Compound & Space group & System & Theory & Remark & Formation energy for E$_F$ in the middle of the band gap [eV] \\
\hline
monoclinic Cu$_2$Ga$_2$Se$_3$S & C2 & V$_{Cu}$, in the growth limit that most favours this defect & r2SCAN with HSE06 band edges & - & -0.28 \\
Cd2Si2AsP3 & C2 & Li on Cd's site, in the growth that favours it most & r2SCAN with HSE06 band edges & - & 0.21 \\
monoclinic Rb$_3$Tl$_2$I$_5$ & C2/m & F$_{I}$, Wyckoff 4i, x = 0.2, y = 0, z = 0.31, growth conditions giving the defect its lowest formation energy & r2SCAN+rVV10 with HSE06 band edges & further charges may be stable & 0.71 \\
monoclinic MgZn$_7$O$_8$ & Cm & O$_{i}$, in the growth limit that most favours this defect & r2SCAN with HSE06 band edges & further charges may be stable & 2.94 \\
monoclinic zinc diarsenide & - & Te$_{As}$, crystallographic site 4e at (0.39, 0.58, 0.72), synthesis conditions most favoring the defect & r2SCAN with HSE06 band edges & - & 1.08 \\
rhombohedral Mg$_3$TeO$_6$ (magnesium orthotellurate) & R$\bar{3}$ & Tm$_{Mg}$, in the growth limit that most favours this defect & r2SCAN with HSE06 band edges & further charges may be stable & 0.42 \\
MgAl2O4 spinel & Fd-3m & F on O's site, in the growth that favours it most & r2SCAN with HSE06 band edges & further charges may be stable & -0.32 \\
rhombohedral IrF$_3$ (iridium(III) fluoride) & R$\bar{3}$c & Cu$_{i}$, in the growth limit that most favours this defect & r2SCAN with HSE06 band edges & - & 4.65 \\